Simulation summary

amorphous In2O3 network, reaction In-O + NH3 → In-NH2 + H-O of one molecule with one In-O bond, at one 2.15 Å bond picked as typical, with the attacked In bonded to 5 O, and the leaving O to 4 In at angles of 99°, 102° and 107° to the bond, with the molecule beside it, before it reacts | r²SCAN+rVV10 (remark: a learned potential made the glass; other bonds change too) | Bader charge on the attacked In atom: 1.90 e | net Bader charge on the departing O: -1.27 e | Bader charge of the molecule-derived N: -1.36 e | Bader charge of the transferred hydrogen: 0.56 e
a-Ga-Zn-O (cation ratio Ga:Zn = 5:1), Zn atom (bonded to 5 O; 3.25 Å from the defect) at interstitial H (charge +1; as a hydroxyl; nearest metals Ga at 2.5 Å, Ga at 2.5 Å, Ga at 2.8 Å, Zn at 3.1 Å and Zn at 3.3 Å) | HSE06 on r²SCAN geometries (remark: such values missed their lab check; a learned potential made the glass) | ⁶⁷Zn quadrupole coupling constant (C_Q): 19.6 MHz